SrLa3Ru (Cmmm); DFT-r2SCAN; modulus of elasticity in shear: 13.3 GPa; Young's modulus: 34.6 GPa; ν: 0.30; theoretical density: 5.29 g/cm^3; hydrostatic bulk modulus: 27.9 GPa; universal anisotropy: 0.10
monoclinic Ti6BaO12 (C2/m); r2SCAN+U shifted to the HSE06 gap; long-wavelength refractive index: 2.60; ε∞: 6.76; refractive index at 589 nm: 1.67; long-wavelength Δn: 0.947; birefringence (λ = 589 nm): 1.387; direct-transition absorption onset at α = 1 × 10⁴ cm⁻¹: 1.21 eV
trigonal RhPtCaO6 (P-31c); DFT-r2SCAN; K0: 109 GPa
Cs4NaMn3Br12 (Im-3m); r2SCAN+U+rVV10; μ_Mn: 4.38 μ_B
orthorhombic TiHfP (Pnma); DFT-r2SCAN; total magnetic moment per atom: 0.1 μB/atom
triclinic C16H10CdN6S2 (P-1); r2SCAN+rVV10; K0: 21 GPa
hexagonal Nb3Te4 (P63/m); r2SCAN+rVV10; per-atom electron population of the occupied Nb(4d) states: 4.4; Nb 4d-band center vs. EF (occupied states): -2.35 eV; per-atom electron population of the occupied Te(5s) states: 1.7; Te 5s-band center vs. EF (occupied states): -11.81 eV; per-atom electron population of the occupied Te(5p) states: 4.2; Te 5p-band center vs. EF (occupied states): -3.54 eV
RbTl2PaF8 (I-4m2); DFT-r2SCAN; avg. Bader charge (Rb): 0.92 e; avg. Bader charge (Tl): 0.91 e; avg. Bader charge (Pa): 3.28 e; avg. Bader charge (F): -0.75 e
hexagonal Zn3AuPdNiZr3 (P-6); DFT-r2SCAN; modulus of elasticity in shear: 50.1 GPa; Young's modulus: 134 GPa; ν: 0.34; theoretical density: 9.06 g/cm^3; hydrostatic bulk modulus: 139 GPa; universal anisotropy: 0.62
monoclinic Hg3AgAs2Cl3 (C2/c); r2SCAN+rVV10; theoretical Eg^dir (with SOC): 1.46 eV
monoclinic V3Hf2Ge4 (P21/c); DFT-r2SCAN; resistivity–mean free path product along the worst axis: 22.1 ×10⁻¹⁶ Ω m²
monoclinic Pt5Ru (C2/m); DFT-r2SCAN; absolute value of the spin moment μS at the Ru site (SOC included): 0.99 μ_B